DFT results

1. Rb5YO4 in Pmmn: r2SCAN+rVV10 effective mass of electrons 0.48 mₑ
2. BaEr₂S₄ in No. 62: r2SCAN effective mass of electrons 0.50 mₑ
3. Tl3Pu2SbSe6 in C2/m: r2SCAN+rVV10 effective mass of electrons 6.90 mₑ
4. KBiCdCl₆ in No. 163: r2SCAN+rVV10 effective mass of electrons 1.40 mₑ
5. RbLuO₂ in No. 166: r2SCAN effective mass of electrons 0.56 mₑ
6. Rb2TlAs in P21/m: r2SCAN+rVV10 effective mass of electrons 0.49 mₑ
7. C₂₀H₁₄N₂ in No. 2: r2SCAN+rVV10 effective mass of electrons 6.20 mₑ
8. AgZnGaS3 in Cm: r2SCAN effective mass of electrons 0.20 mₑ